TaNbRu2 (P4/mmm) by DFT-PBEsol => single-crystal elastic constant C13 197.5 GPa, single-crystal elastic constant C33 353.0 GPa, single-crystal elastic constant C44 79.52 GPa, Hill-averaged Poisson ratio 0.345, longitudinal wave speed c<sub>L</sub> in a polycrystal 5.423 km/s, polycrystalline transverse sound velocity 2.636 km/s
EuCa3Zn2 (P4mm) by DFT-r2SCAN => single-crystal elastic constant C13 15.59 GPa, single-crystal elastic constant C33 40.31 GPa, single-crystal elastic constant C44 18.05 GPa, maximum local spin moment 6.995 μB, Hill-averaged Poisson ratio 0.215, longitudinal wave speed c<sub>L</sub> in a polycrystal 3.662 km/s
rubidium zinc indium bromide RbZnInBr<sub>6</sub> (P312) by DFT-PBEsol => single-crystal elastic constant C13 10.23 GPa, single-crystal elastic constant C33 15.06 GPa, single-crystal elastic constant C44 5.61 GPa, Hill-averaged Poisson ratio 0.323, longitudinal wave speed c<sub>L</sub> in a polycrystal 2.422 km/s, polycrystalline transverse sound velocity 1.240 km/s
SrSn2Te3 (P-3m1) by DFT-PBEsol => single-crystal elastic constant C13 33.55 GPa, single-crystal elastic constant C33 64.53 GPa, single-crystal elastic constant C44 40.73 GPa, Hill-averaged Poisson ratio 0.254, longitudinal wave speed c<sub>L</sub> in a polycrystal 3.580 km/s, polycrystalline transverse sound velocity 2.056 km/s
RbNa2TeH (P4/mmm) by DFT-PBEsol => single-crystal elastic constant C13 4.40 GPa, single-crystal elastic constant C33 46.69 GPa, single-crystal elastic constant C44 7.60 GPa, Hill-averaged Poisson ratio 0.246, longitudinal wave speed c<sub>L</sub> in a polycrystal 3.348 km/s, polycrystalline transverse sound velocity 1.942 km/s
HfRh<sub>2</sub>Cu intermetallic (P4/mmm) by DFT-HSE06 => single-crystal elastic constant C13 167.5 GPa, single-crystal elastic constant C33 294.4 GPa, single-crystal elastic constant C44 111.2 GPa, Hill-averaged Poisson ratio 0.303, longitudinal wave speed c<sub>L</sub> in a polycrystal 5.063 km/s, polycrystalline transverse sound velocity 2.692 km/s
BaMgCu<sub>2</sub>V<sub>2</sub>O<sub>8</sub> (P-3) by DFT-PBEsol => single-crystal elastic constant C13 73.64 GPa, single-crystal elastic constant C33 145.5 GPa, single-crystal elastic constant C44 46.28 GPa, Hill-averaged Poisson ratio 0.328, longitudinal wave speed c<sub>L</sub> in a polycrystal 5.803 km/s, polycrystalline transverse sound velocity 2.935 km/s
lithium copper gallium selenide LiCuGa<sub>2</sub>Se<sub>4</sub> (I-42m) by DFT-PBEsol => single-crystal elastic constant C13 43.13 GPa, single-crystal elastic constant C33 75.59 GPa, single-crystal elastic constant C44 30.08 GPa, Hill-averaged Poisson ratio 0.310, longitudinal wave speed c<sub>L</sub> in a polycrystal 4.159 km/s, polycrystalline transverse sound velocity 2.184 km/s
lanthanum tin nitride La<sub>2</sub>SnN (R-3m) by DFT-PBEsol => single-crystal elastic constant C13 60.88 GPa, single-crystal elastic constant C33 139.0 GPa, single-crystal elastic constant C44 41.58 GPa, Drude plasma energy ħω_p averaged over directions 3.291 eV, free-carrier plasma energy in the ab plane 3.837 eV, orientationally averaged ρλ figure of merit 23.52 10⁻¹⁶ Ω m²
indium gallium telluride InGaTe (P3m1) by DFT-HSE06 => single-crystal elastic constant C13 24.36 GPa, single-crystal elastic constant C33 39.07 GPa, single-crystal elastic constant C44 26.82 GPa, Hill-averaged Poisson ratio 0.232, longitudinal wave speed c<sub>L</sub> in a polycrystal 2.839 km/s, polycrystalline transverse sound velocity 1.678 km/s
niobium ruthenium silicide NbRuSi (I4mm) by DFT-PBEsol => single-crystal elastic constant C13 170.8 GPa, single-crystal elastic constant C33 343.6 GPa, single-crystal elastic constant C44 101.3 GPa, Drude plasma energy ħω_p averaged over directions 4.385 eV, free-carrier plasma energy in the ab plane 4.553 eV, c-axis Drude plasma frequency 4.029 eV
Na2TeI6 (P-31m) by rVV10 => single-crystal elastic constant C13 6.69 GPa, single-crystal elastic constant C33 20.89 GPa, single-crystal elastic constant C44 2.66 GPa, Hill-averaged Poisson ratio 0.329